DFT results

Q: What does vdW-DF3-opt2 give for triclinic Cu8GaAl2 (P-1)?
A: The electronic DOS in a window of about ±0.4 eV centered on the Fermi energy is 0.276 states/eV per atom.